First-principles data

formula & symmetry & theory & remark & electron effective mass [m_e] \\
\hline
Sr₃BN₃ & P4/mmm & PBEsol & - & 0.28 \\
ZnCdMg₆S₈ & P4/mmm & r²SCAN & - & 0.20 \\
HfZrCo2As2 & P-4m2 & PBEsol+U & doubtful & 0.50 \\
TlRb₃Si₂Se₆ & P1 & SG4 & - & 1.44 \\
BaGeTeO₆ & P-6c2 & PBEsol & - & 0.50 \\
VNa₃S₃Se & R3m & PBEsol & - & 2.88 \\
OsFrF₆ & R-3m & HSE03 & doubtful & 6.52 \\
Be₂MgSe₂S & Cc & PBEsol & - & 0.38 \\
CdNaRbS₂ & I-4m2 & EV93 & - & 0.31 \\
AlLuBr₆ & C2 & r2SCAN+D3(BJ) & doubtful & 0.77 \\
GaAlTe₃ & P2₁/m & LDA & - & 0.28 \\
GaInZnSe₄ & I-4 & r²SCAN & - & 0.15 \\
ScInAl2N4 & C2/m & PBEsol & - & 0.57 \\
BiBa₂Na₂Sb & P-4m2 & r2SCAN+D3(BJ)-ATM & - & 0.21 \\
Ta₂AsPO₁₀ & P-4m2 & LDA & - & 0.76 \\
Sc2GaN3 & P-3m1 & LDA & - & 0.37 \\
YSbV₂O₈ & I-4m2 & HSE06 & doubtful & 1.42 \\
Na₂Ca₂SeTeF₂ & P4mm & HISS & - & 0.33 \\
Ga₃AlSb₃As & Pm & HSE06 & - & 0.08 \\
FrAlS2 & C2/c & MS1 & - & 0.32 \\
Cd₂RaP₂ & P-3m1 & MGGAC & - & 0.14 \\
CdLiRbS₂ & I-4m2 & PBEsol & - & 0.24 \\
HgCPN & P2₁/m & r2SCAN+SOC & - & 0.86 \\
Cd₅MgS₃Se₃ & P3m1 & MS2 & - & 0.15 \\